Computed values

Formula & Space group & Functional & Energy of formation [eV per atom] \\
\hline
Al3 Ge2 Ir1 Sc3 & P-62m, #189 & r2SCAN & -1.0 \\